Simulation summary

| Formula | Symmetry | Theory | Remark | Lowest phonon frequency ω_min (imaginary shown as negative) [cm-1] | Maximum phonon wavenumber [cm-1] | Frequency of the uppermost LO branch as q → 0 [cm-1] |
|---|---|---|---|---|---|---|
| monoclinic ZnCuP₂O₇ | C2 | DFT-r2SCAN | has imaginary modes | -63 | 1215 | 1215 |
| K2ZnBr4 | P21/m | r2SCAN+rVV10 | has imaginary modes | -23 | 243 | 243 |